DFT results

compound & symmetry & system & method & result \\
\hline
Heusler LiPd2Ge & Fm-3m & (111) surface & r2SCAN meta-GGA & work function Φ 3.0 eV \\
half-Heusler PtHoSb(100) & - & - & r2SCAN meta-GGA & work function Φ 3.8 eV \\
intermetallic Nb5In2 & C2/m, #12 & - & r2SCAN meta-GGA & bulk elastic modulus 151 GPa \\
Y10Pb3Sn3 & P-62m & - & r2SCAN meta-GGA & crystal density 6.68 g cm⁻³; formation energy ΔE_cp relative to the most competing phases 0 meV per atom; atomisation energy per atom 4.52 eV/atom; total DOS at the Fermi energy 0.47 per eV per atom \\
ε1-Cu3Ge & Pmmn, #59 & - & r2SCAN meta-GGA & heat of formation 0.0 eV/atom \\
lanthanum gallium oxide La4Ga6O15 & Ima2, #46 & - & r2SCAN meta-GGA & heat of formation -2.8 eV/atom \\
neodymium nickel germanide NdNi6Ge4 & P-6m2, #187 & (0001) surface, no spin & DFT-LDA & surface energy per unit area 1.8 J/m2 \\
Zn16Si7CO40 & Cm & - & r2SCAN meta-GGA & crystal density 3.69 g cm⁻³; formation energy ΔE_cp relative to the most competing phases 134 meV per atom; atomisation energy per atom 4.55 eV/atom \\